Calculated properties

compound; system; theory; shortest N-H distance [Å]; N-F distance [Å]
gaseous NH2F⁻; doublet, in loosely held pieces, anion of: fluoroamine; ωB97X-D3(BJ); 1.029; 2.639